Calculated properties

GGA-PBEsol predicts that neutral Se on the Te site (site 1 of 3) in Sb₄SeTe₅ in P1̄ (30-atom host supercell) has a mean outward shift of the defect site's first shell of neighbours of -0.046 Å and a largest shift of a host atom of 0.061 Å. GGA-PBEsol gives the neutral Zn vacancy (next to 1 Se and 3 Te) in Zn₂SeTe in R3m (28-atom host supercell) a mean outward shift of the defect site's first shell of neighbours of -0.251 Å and a largest shift of a host atom of 0.293 Å.